Computed values

crystal	symmetry	measured	functional	zone-center TO phonon frequency [cm⁻¹]
rock-salt EuS	-	zone-centre TO phonon 186.5 cm⁻¹ (cubic, 2 K, IR measurement)	rev-vdW-DF2	213
fluorite CdF2	Fm-3m	zone-centre TO phonon 202 cm⁻¹ (fluorite, single crystal, 295 K)	r2SCAN	224